First-principles data

diamond cubic Si (space group Fd-3m), Ta on Si's site, charge 0, spin 1/2, about D2d symmetry, nucleus: Si with 4 Si at 2.35 to 2.36 Å, 3.88 Å from the atom with the most spin, mean of 4 alike by r2SCAN on HSE06 geometries → ∫(ρ↑ − ρ↓) dV over the atom's Voronoi cell 0.001 electrons
gaseous SbH2(NMe2), name: (dimethylamido)dihydridoantimony by r2SCAN-D4//ωB97X-D3(BJ) (remark: not checked against measurements) → vertical IP 8.09 eV, IP_ad 7.34 eV
N substituting for one Rh atom 4.5 Å beneath the stepped Rh(211) surface, structural relaxation displaces nitrogen from the site by rev-vdW-DF2 (remark: this method missed its lab check on pure metals) → substitutional impurity formation energy (μ_N set by gaseous NH₃ minus 3/2 H₂, μ_Rh by bulk solid Rh) 3.54 eV
amorphous 2:1:1 indium-gallium-zinc oxide, Ga atom (bonded to 6 O; 3.72 Å from the defect) at an O vacancy holding one H (charge +1; as H on metal; the missing O was bonded to 2 Ga and 1 Zn; nearest metals Ga at 1.9 Å, Zn at 1.9 Å, Ga at 2.4 Å, Ga at 2.4 Å and Ga at 3.4 Å) by DFT (r2SCAN) (remark: not checked against measurements; a learned potential made the glass; without the cell's charged background, about 0.2 eV higher per unit of positive charge; with the core hole its sign may differ) → initial-state Ga 1s core-level shift (CLS) from the mean Ga binding energy in the defect-free film 0.09 eV, initial-state chemical shift of the Ga 1s XPS binding energy from the same atom's defect-free value 0.03 eV